DFT results

CsCl-type MgRh [Pm-3m] / r²SCAN / ΔEf: -0.47 eV per atom
NiIn18Mo2O36 [P1] / r2SCANh / ΔEf: -1.72 eV per atom
TaAsO4 [No. 52] / HSE / ΔEf: -2.16 eV per atom
InGa2Te3 [C2/m] / HSE / ΔEf: -0.45 eV per atom
Ag18MnN6Se5O18 [P1] / HSEsol / ΔEf: -0.06 eV per atom
zirconium iron germanide (ZrFe3Ge2) [No. 194] / r²SCAN / ΔEf: -0.31 eV per atom
Hf2Ni21B6 [Fm-3m] / r²SCAN / ΔEf: -0.38 eV per atom
intermetallic Ta11Ga4 [No. 10] / r²SCAN / ΔEf: -0.21 eV per atom